WMoSe2Te2 (space group #187), biaxially strained by +2.4% in the (0001) plane, cell otherwise fixed | GGA-PBE (remark: doubtful: it includes the strain energy of another functional's geometry) | strain-induced change in total energy -23.00 meV/atom
NaSrP (space group #189), ε_biax = -0.5% in the (0001) plane | PET-MAD-S 1.6 (machine-learned potential) | strain-induced change in total energy 0.332 meV/atom | mean in-plane normal stress in the tension-positive convention -0.423 GPa
Cs4HfSnCl12 (space group R-3m), +3% biaxial strain in the (10-10) plane, other dimensions held | PET-OMat-S (machine-learned potential) | strain-induced change in total energy 3.415 meV/atom | mean in-plane normal stress in the tension-positive convention 0.483 GPa
GaS (gallium(II) sulfide) (space group #187), ε_biax = +3% in the (0001) plane | LDA | strain-induced change in total energy 15.34 meV/atom | mean in-plane normal stress in the tension-positive convention 3.924 GPa
α-quartz silica (space group #152), +2% axial strain along [0001] at fixed cross-section | BKS (force field) | strain-induced change in total energy 1.640 meV/atom | uniaxial tensile stress (negative in compression) 2.021 GPa
Sn2GeSiO8 (space group P2/m), +4.5% biaxial strain in the (001) plane, other dimensions held | revPBE+D3(BJ) | strain-induced change in total energy 56.87 meV/atom | mean in-plane normal stress in the tension-positive convention 17.30 GPa
GeSi2O6 (space group #21), ε_biax = -0.75% in the (001) plane | SevenNet-0 (machine-learned potential) | strain-induced change in total energy 0.617 meV/atom | mean in-plane normal stress in the tension-positive convention -0.883 GPa
stannite Cu2CdSnSe4 (space group I-42m), +1% biaxial strain in the (001) plane | GGA-PBE | strain-induced change in total energy 0.544 meV/atom
Ge2SiC (space group #115), ε_biax = -2% in the (100) plane | PET-MAD-S 1.6 (machine-learned potential) | strain-induced change in total energy 9.953 meV/atom | mean in-plane normal stress in the tension-positive convention -4.958 GPa
ZnSnF6 (zinc hexafluorostannate) (space group #6), ε_biax = -3% in the (100) plane | GGA-PBE | strain-induced change in total energy 9.725 meV/atom | mean in-plane normal stress in the tension-positive convention -3.755 GPa
Bi2SbTe3 (space group #156), ε_biax = -1% in the (0001) plane | PET-OMAD-S+D3(BJ) (machine-learned potential) | strain-induced change in total energy 0.748 meV/atom | mean in-plane normal stress in the tension-positive convention -0.399 GPa
Ge5Si3 (space group P3m1), +1% biaxial strain in the (0001) plane | LDA | strain-induced change in total energy 2.582 meV/atom | mean in-plane normal stress in the tension-positive convention 1.947 GPa
GeSiO4 (space group #82), ε_biax = +2.4% in the (110) plane | PET-OMat-S (machine-learned potential) | strain-induced change in total energy 4.286 meV/atom | mean in-plane normal stress in the tension-positive convention 1.738 GPa
Cs2FCl (space group R-3m), +2.4% biaxial strain in the (0001) plane, other dimensions held | SevenNet-0 (machine-learned potential) | strain-induced change in total energy 4.926 meV/atom | mean in-plane normal stress in the tension-positive convention 0.882 GPa
MgMnOS (space group #8), uniaxially strained by +3.6% along [100] | CHGNet 0.3.0 (machine-learned potential) | strain-induced change in total energy 3.308 meV/atom | uniaxial tensile stress (negative in compression) 2.068 GPa
TaW2N3 (space group #155), biaxially strained by +3% in the (0001) plane, cell otherwise fixed | MACE-MPA-0 (machine-learned potential) | strain-induced change in total energy 47.51 meV/atom | mean in-plane normal stress in the tension-positive convention 21.06 GPa
L12 AuCu3, ε_biax = +1.6% in the (001) plane | EAM (force field) | strain-induced change in total energy 2.904 meV/atom | mean in-plane normal stress in the tension-positive convention 2.111 GPa
tetragonal copper(I) iodide, +2% axial strain along [110] at fixed cross-section | optB88-vdW | strain-induced change in total energy 0.707 meV/atom | uniaxial tensile stress (negative in compression) 0.489 GPa
Al6P5N (space group #157), ε_biax = -1.2% in the (0001) plane | GFN1-xTB (tight binding) | strain-induced change in total energy 2.868 meV/atom | mean in-plane normal stress in the tension-positive convention -1.983 GPa
In3GaTe4 (space group #97), ε_biax = +3% in the (110) plane | r²SCAN | strain-induced change in total energy 9.190 meV/atom | mean in-plane normal stress in the tension-positive convention 1.468 GPa
CdZnSn2O6 (space group R3), +0.75% biaxial strain in the (10-10) plane | SevenNet-l3i5 (machine-learned potential) | strain-induced change in total energy 0.769 meV/atom | mean in-plane normal stress in the tension-positive convention 1.270 GPa
SrAu5 (space group P6/mmm), -1.5% uniaxial strain along [0001] | LDA (remark: doubtful) | strain-induced change in total energy 2.926 meV/atom
CuAu-ordered GaAlN2, ε_biax = -1.5% in the (110) plane | PBE+D3(BJ) | strain-induced change in total energy 4.219 meV/atom | mean in-plane normal stress in the tension-positive convention -4.065 GPa
Ru2CoNiAl4 (space group #65), ε_biax = -1% in the (001) plane | MACE-MPA-0 (machine-learned potential) | strain-induced change in total energy 2.798 meV/atom | mean in-plane normal stress in the tension-positive convention -3.525 GPa